Computed values

r²SCAN+rVV10 gives Ge(111):H (one H atop each top-layer Ge atom) at an added H coverage of 1.6 per nm² (1.25 nm² surface cell) (remark: a rebuilt layer, which a real surface needn't reach; this method missed its lab check on level shifts) a highest occupied level of the slab's upper half (relative to vacuum) of -4.69 eV and a lowest unoccupied level of the slab's upper half (relative to vacuum) of -3.83 eV.
DFT (PBEsol) gives aluminum atoms randomly occupying zirconium lattice sites in cubic AlZr<sub>3</sub> (Pm-3m, #221) (c = 5.8/100 per lattice site, or 8% relative to Zr sites only) a density of states at the Fermi level of 0.75 states/(eV atom).
DFT (PBEsol) predicts that Al-doped polar orthorhombic Hf<sub>0.25</sub>Zr<sub>0.75</sub>O<sub>2</sub> (Pca2₁) with Al on 12.5% of cation sites and charge-compensating vacancies on 3.12% of O sites (at zero stress, single quasirandom Zr<sub>21</sub>Hf<sub>7</sub>Al<sub>4</sub>O<sub>62</sub> supercell without domain walls, tensor axes: 1 long axis, 3 along P (P = 0 in fluorite)) (remark: not checked against measurements; a more distorted form of the stress-free polar phase is lower) has a piezoelectric constant d31 of -4.2 pm/V, a piezoelectric constant d32 of -2.4 pm/V, a piezoelectric constant d15 of -3.3 pm/V and a piezoelectric constant d24 of 7.7 pm/V.
HSE06 ΔSCF on r²SCAN+rVV10 geometries predicts that a surface Ti atom (bonded to 5 O, and to O of the adsorbate; 1.6 Å below the adsorbate-free surface's top heavy atom; one of 2 alike) beside intact adsorbed Si(nPr)(OMe)3 on surface-hydroxylated anatase TiO<sub>2</sub>(001) (4.7 OH_t/nm²) (at a coverage of 0.78/nm²) (remark: its lab check passed, but had no case like this; the real surface's full reconstruction is left out; less sure, as electrons probably drifted into a level that the hole pulls down; less sure for a transition metal in a compound) has a core-level Ti 2p3/2 binding-energy shift (relative to the substrate's own line) of -0.10 eV.
r²SCAN+rVV10 predicts that the ligand transfer Cl* + CH3COOH → CH3COO* + HCl, which hands CH3COO to a top Ni atom (originally bonded to 5 Cl) on (10-14) facet of NiCl<sub>2</sub> (1.44 nm² surface cell) (remark: this method missed its lab check on barriers) has an activation barrier (from the adsorbed state) of 1.15 eV, a transition-state energy (relative to the separated reactants) of 0.08 eV, a reverse barrier (from the adsorbed products) of 0.01 eV and an overall barrier (largest rise from any state to a later one, desorption included) of 1.32 eV.
rev-vdW-DF2 gives HCOOH* → HCOO* + H* on Mo(321) precovered with 7.2 Cl/nm² (surface cell area 1.11 nm²) (remark: this method missed its lab check on clean surfaces' barriers; any barrier to entering the layer is left out) an energy of the transition state relative to the gas-phase reactant of -0.69 eV.
rev-vdW-DF2 predicts that Nb on Pd's site in free-standing monolayer PdSe2 (pentagonal) (remark: not checked against measurements) has a formation energy when neutral (from bcc Nb and fcc Pd) of 0.48 eV.
HSE06 hybrid DFT predicts that a tungsten dopant on an aluminum site (WAl) in AlN (aluminum nitride) (charge +2, spin 1/2, about Cs symmetry, nucleus: Al with 4 N at 1.87 to 1.96 Å, 3.23 Å from the atom with the most spin) (remark: the isotropic part lacks core polarization) has an isotropic ²⁷Al hyperfine coupling a of 25.6 MHz and an axial ²⁷Al hyperfine coupling b (A∥ = a + 2b) of 2.87 MHz.
ωB97M-V//ωB97X-D3(BJ) predicts that the reactant complex of the gas-phase protolysis Mo((CH3)3CN)2(N(CH3)2)2 + H2O2 → Mo((CH3)3CN)2(N(CH3)2)(OOH) + HN(CH3)2 (singlet spin state) (remark: not checked against measurements) has an enthalpy at 298 K relative to the separated reactants of -33.8 kJ/mol.
rev-vdW-DF2 gives an ordered monolayer of the carboxylic acid C5H10O2 (R-COOH → RCOO* + H*, R = butyl, H* on a surface anion) on bare (110)-oriented RuO<sub>2</sub> surface (areal density 3.4 nm⁻², 2-molecule supercell) (remark: not checked against measurements; r2SCAN+rVV10's magnetism here may be an artefact) a work function of the uncoated surface of 5.68 eV.
RPBE//r²SCAN+rVV10 predicts that the reaction Zr(HCOO)4* → Zr vacancy + Zr(HCOO)4(g) at a top Zr atom (originally bonded to 6 F) on β-ZrF4(-111) (1.80 nm² cell) (remark: not checked against measurements; a state may be metastable) has a desorption energy of the etch product of 0.33 eV.
r2SCAN meta-GGA predicts that interstitial W in rhombohedral LaAlO3 (R-3c) (remark: the spin is unsure; a lower state may be missing) has a unpaired electrons (charge +2) of 2, a unpaired electrons (charge -1) of 1, a local moment on the W atom (charge +2, in its PAW sphere) of 1.39 μB and a local moment on the W atom (charge -1, in its PAW sphere) of 0.80 μB.
r²SCAN+rVV10 gives a regular Si-O bond near the interface of amorphous La2O3 on amorphous SiO2 (2.7 Å into the amorphous SiO2 from interface 1, total charge 0, reaction: among the atoms of Si-O + HF, a step that breaks La-F, La-O, La-O, La-O, La-F, O-Si and O-H and forms La-O, La-O, La-O, La-O, La-H, O-H and Si-F) (remark: one path at one site in one model; a more direct path may be much lower; may include a change elsewhere in the stack; the top is that of the reactants' approach, before the bond breaks; not checked against measurements) a forward barrier of 1.05 eV and a reverse barrier of 0.44 eV.
harmonic transition-state theory on rev-vdW-DF2 gives the reaction Ru(C6H6)(chd)* → Ru(chd)* + C6H6* on Ru(10-15) precovered with 1.2 chd per nm² (1.69 nm² cell, chd: 1,3-cyclohexadiene) (remark: this method missed its lab check on clean surfaces' barriers; DFT didn't follow the whole path; may be too fast, as any rise to the separated fragments isn't counted) a log10 of the reaction probability per collision from the gas (300 °C, if the layer doesn't block it) of 0.0.
r²SCAN on r²SCAN+rVV10 geometries predicts that a C atom (bonded to 3 H and C; one of 4 alike) of intact adsorbed Hf(NEtMe)4 on clean W(110) (at a coverage of 0.67/nm²) has a Bader charge of C (ground state) of 0.00 e and a range of the initial-state C 1s shifts over the like atoms (highest less lowest) of 0.30 eV.
HSE06 hybrid DFT predicts that an O vacancy with added 2 H near the interface of amorphous Al2O3 on ZnO(11-20) (d<sub>int</sub> = 0.5 Å (in ZnO, from interface #1)) (remark: one site in one model; not checked against measurements) has a binding energy (positive if bound) relative to 2 separate atoms of interstitial H 5.5 Å into the ZnO (Fermi level at the CBM of ZnO) of 2.99 eV.
LAK on r²SCAN geometries predicts that a Zn atom (bonded to 3 O at 1.91 to 1.93 Å) in amorphous In-Zn oxide (In:Zn = 1:2) (defect-free, quenched sample 4) (remark: such values missed their lab check; a learned potential made the glass) has a quadrupole coupling C_Q of ⁶⁷Zn of 47.3 MHz.
r2SCAN meta-GGA gives zinc interstitial in amorphous ZrSiO<sub>4</sub> (charge +2, Fermi level at the gap centre, ⟨lowest-energy site⟩ averaged over the simulation cells) (remark: not checked against measurements; a learned potential made the glass) a solution energy (against bulk Zn) of -0.82 eV and a solution energy (against a free Zn atom) of -2.30 eV.
HSE06-D3(BJ)//r²SCAN+rVV10 predicts that the reaction O-H* + O-P(NMe2)2* → (O)2P(NMe2)* + HNMe2 (later ligand exchange; following O-H* + P(NMe2)3 → O-P(NMe2)2* + HNMe2; the grafted P is bonded to one O of the surface) on amorphous SiO<sub>2</sub> surface with 4.1 OH groups per square nanometer (1.45 nm² supercell) (remark: one patch of a glass that a learned potential made) has a lowest unoccupied level of the slab (after the step, with any gaseous product gone, relative to vacuum) of -1.33 eV.
HSE06 ΔSCF on r²SCAN+rVV10 geometries predicts that a surface Zn atom (bonded to 3 O, and to Cl of the adsorbate; level with the adsorbate-free surface's top heavy atom; Zn-O 1.89 to 2.00 Å, Zn-adsorbate Cl 2.46 Å) beside reacted HCl (split into Cl (on Zn) and H (on O)) on clean (10-10) surface of wurtzite ZnO (at a coverage of 0.75/nm²) (remark: its lab check passed, but had no case like this; its calibration, in a metal, may not carry over; other products may be lower) has a core-level Zn 2p3/2 binding energy (from the vacuum level of the adsorbate-free surface, calibrated to one measured line) of 1026.53 eV.
r²SCAN + T-matrix and Boltzmann transport predicts that a germanium dopant on a zinc site (GeZn) in rhombohedral ZnInGaO<sub>4</sub> (indium gallium zinc oxide) (R3m, #160) (ordered approximant, net defect charge +2 e, 1×10²⁶ defects/m³, e-ph scattering omitted) (remark: this method missed its lab check on dopants that give free carriers; the real, disordered material conducts heat much less well) has a mean phonon-defect scattering rate from the mass change alone (1.5 THz) of 0.0076 ns⁻¹.
transition-state theory on PBEsol with r²SCAN+rVV10's prefactor gives one Mo atom adsorbed on the Au(111) slab with an applied equibiaxial tensile strain of 3% (remark: not checked against measurements; the adatom is only metastable, as it can enter the surface; the adatom is metastable, as it's lower once it enters or rearranges the surface; functionals disagree on its spin; only a scale, as the barrier is under 3 kT) a rate per path of hopping in the easiest direction (250 °C) of 1.8e+11 s⁻¹ and a rate per path of hopping in the easiest direction (400 °C) of 3.2e+11 s⁻¹.
HSE06 hybrid DFT gives a sulfur dopant on an oxygen site (SO) in MgO (magnesia) (charge +3, spin 1/2, about C1 symmetry, nucleus: O with 6 Mg at 2.09 to 2.18 Å, 3.14 Å from the atom with the most spin) (remark: this charge is never the stable one) a principal ¹⁷O hyperfine value (smallest in size) of 1.86 MHz, a principal ¹⁷O hyperfine value (middle in size) of 2.07 MHz, a principal ¹⁷O hyperfine value (largest in size) of -7.38 MHz and a core-polarization part of the isotropic ¹⁷O hyperfine coupling of 2.50 MHz.
RPBE on rescaled rev-vdW-DF2 geometries predicts that Ga on one Ti site 0.2 Å below the TiN(100) surface (remark: the same calculation in rev-vdW-DF2 missed its lab check on pure metals) has a substitution energy (Ga taken from gaseous GaH3 minus 3/2 H2, Ti returned to solid Ti) of 2.53 eV and a segregation energy (from the like site 4.2 Å deep, negative if this site is favored) of -0.58 eV.